Calculated properties

Mg7Mo5Rh8 (space group P4/mmm) / r²SCAN / width of the hyperbolic range of photon energy: 0.00 eV / chroma C*: 4 / lightness L*: 80 / redness a*: 4 / yellowness b*: 2 / least plasma energy over polarisations: 2.09 eV
Ca3Ni6RuB2 (space group R-3m) / r²SCAN / width of the hyperbolic range of photon energy: 0.00 eV / chroma C*: 6 / lightness L*: 78 / redness a*: 4 / yellowness b*: 4 / least plasma energy over polarisations: 2.57 eV
PtBeSi (space group F-43m) / r²SCAN / width of the hyperbolic range of photon energy: 0.00 eV / chroma C*: 15 / lightness L*: 94 / redness a*: -4 / yellowness b*: 14 / least plasma energy over polarisations: 8.64 eV
Hg6GeSe (space group P3m1) / r2SCAN+rVV10 / width of the hyperbolic range of photon energy: 0.00 eV / chroma C*: 1 / lightness L*: 77 / redness a*: -1 / yellowness b*: -1 / least plasma energy over polarisations: 2.73 eV
ullmannite-type NiSbSe / r²SCAN / width of the hyperbolic range of photon energy: 0.00 eV / chroma C*: 6 / lightness L*: 75 / redness a*: 2 / yellowness b*: -6 / least plasma energy over polarisations: 2.93 eV
BaHgPb (space group P6_3/mmc) / r2SCAN+rVV10 / width of the hyperbolic range of photon energy: 0.00 eV / chroma C*: 7 / lightness L*: 76 / redness a*: 5 / yellowness b*: 4 / share of sunlight that a flat surface absorbs: 46 %
InTaSe2 (space group P-6m2) / r2SCAN+rVV10 / width of the hyperbolic range of photon energy: 0.19 eV / chroma C*: 8 / lightness L*: 68 / redness a*: 5 / yellowness b*: 6 / least plasma energy over polarisations: 2.94 eV
Ta3CAs (space group Cmcm) / r²SCAN / width of the hyperbolic range of photon energy: 0.00 eV / chroma C*: 3 / lightness L*: 75 / redness a*: 3 / yellowness b*: 0.00 / least plasma energy over polarisations: 3.81 eV
ThNi2Si2 (space group I4/mmm) / r²SCAN / width of the hyperbolic range of photon energy: 0.00 eV / chroma C*: 3 / lightness L*: 75 / redness a*: -2 / yellowness b*: 2 / least plasma energy over polarisations: 4.21 eV
Ca3In (space group Pm-3m) / r²SCAN / width of the hyperbolic range of photon energy: 0.00 eV / least plasma energy over polarisations: 2.70 eV
TiBCl (space group P-3m1) / r2SCAN+rVV10 / width of the hyperbolic range of photon energy: 0.29 eV / chroma C*: 7 / lightness L*: 65 / redness a*: -4 / yellowness b*: 6 / least plasma energy over polarisations: 0.43 eV
Li2MgIn2 (space group R-3m) / r²SCAN / width of the hyperbolic range of photon energy: 0.00 eV / chroma C*: 0.00 / lightness L*: 87 / redness a*: 0.00 / yellowness b*: 0.00 / least plasma energy over polarisations: 4.76 eV